ZGP (ZnGeP2) (No. 25) by DFT-r2SCAN => median ħω of optical transitions 4.478 eV, ΔE vs. I-42d order 28.33 meV per atom
Cs3LuF6 (No. 225) by DFT-r2SCAN (remark: doubtful) => m_h* (harmonic average over directions) 5.120 mₑ
Sc4MoIr3 (No. 139) by DFT-r2SCAN (remark: doubtful; without LO-TO splitting) => highest-frequency Γ mode without LO–TO splitting 324 cm⁻¹
C18H10F2N2O4 (No. 2), at 2 GPa by DFT (LDA) => near-Fermi-level density of states (DOS, window half-width ≈ 0.4 eV) 0.073 states/eV per atom
HfTi2N3 (No. 12), (010) in-plane biaxial strain of +1%, no out-of-plane cell relaxation by DFT-PBEsol => near-Fermi-level density of states (DOS, window half-width ≈ 0.4 eV) 0.392 states/eV per atom, strain energy E_s 4.174 meV per atom, average in-plane normal stress (+ tensile, − compressive) 6.638 GPa
In3GaAl2P6 (No. 21) by SevenNet-l3i5 (machine-learned potential) => G_H 37.82 GPa, isotropic Young's modulus in the Voigt–Reuss–Hill (VRH) scheme 95.02 GPa, ν_H 0.256, Vickers hardness (empirical model) 5.710 GPa, aggregate compressional wave velocity V_P 5.483 km/s, aggregate shear-wave velocity V_S 3.139 km/s
HfNiCuAl (No. 164) by DFT-PBEsol => near-Fermi-level density of states (DOS, window half-width ≈ 0.2 eV) 0.473 states/eV per atom
Ta2NbSe4 (No. 6) by DFT (LDA) => near-Fermi-level density of states (DOS, window half-width ≈ 0.4 eV) 0.436 states/eV per atom
CF2OS (P21/c), -1.5% biaxial strain in the (010) plane by HSE06+D3 => unit-cell edge length a 5.721 angstrom, lattice constant b 9.419 angstrom, c lattice constant 6.595 angstrom, calculated density 2.035 g cm⁻³, mean nearest-neighbour distance 1.381 angstrom, shortest C–neighbor distance in the first coordination shell 1.188 angstrom
PtPdCuGa (P4mm) by DFT-r2SCAN => compression modulus 186 GPa
SrCaSe4 (No. 125) by PET-OMAD-S (machine-learned potential) => compression modulus 48 GPa
Mn7Fe (No. 139) by DFT-PBEsol => near-Fermi-level density of states (DOS, window half-width ≈ 0.2 eV) 1.335 states/eV per atom, spin polarization P close to the Fermi level -8.06 %, largest on-site spin moment 1.342 μB
PuSi3 (No. 221) by HISS (remark: not the ground state) => theoretical band gap E_g 0.00 eV
LaTiNbO6 (No. 163) by DFT-PBEsol => C33 166.7 GPa, C44 52.75 GPa, ν_H 0.336, aggregate compressional wave velocity V_P 6.473 km/s, aggregate shear-wave velocity V_S 3.218 km/s, θ_D from elastic constants 453.8 K
KZrS2 (No. 166) by DFT-r2SCAN => average volume per atom 22.5 Å³ per atom
LiNbIrAl (No. 93) by WC => near-Fermi-level density of states (DOS, window half-width ≈ 0.4 eV) 0.519 states/eV per atom
CIN (No. 160) by r2SCAN+D3(BJ)+SOC => theoretical band gap E_g 4.41 eV
Sc2STe2 (No. 166), biaxially strained by -0.8% in the (0001) plane by r2SCAN+rVV10 => strain perpendicular to the (0001) plane 0.383 %
Mn2Au3 (I4/mmm), +3% biaxial strain in the (001) plane by PBEsol+DMFT => theoretical band gap E_g 0.00 eV
Ir7Co (I4/mmm) by MACE-MPA-0 (machine-learned potential) => ΔH_f 0.01 eV atom⁻¹
uranium antimonide (USb) (No. 225) by DFT (LDA) => magnetization M 1.24 μB per atom
Ti2Cr2C3 (C2/m) by SevenNet-l3i5 (machine-learned potential) => lowest optical phonon frequency at Γ (imaginary shown as negative) 186.2 cm⁻¹
Ta5Pd2 (No. 139), under uniaxial strain of +3.6% in the [100] direction by DFT-r2SCAN => near-Fermi-level density of states (DOS, window half-width ≈ 0.2 eV) 0.839 states/eV per atom, uniaxial tensile stress (negative in compression) 4.450 GPa
TiSnPt2S8 (P2/m) by r2SCAN+rVV10 => compression modulus 43 GPa